{"compound": "titanium iridium cobalt germanide TiIrCoGe", "space_group": "No. 119", "system": "(1 0 0) face, 9.6 Å film", "method": "r²SCAN+rVV10", "work function [eV]": 4.3}
{"compound": "WMo intermetallic", "system": "(100) slab, about 8 Å thick, with Nb for the outermost Mo", "method": "GGA-PBEsol", "work function [eV]": 4.1}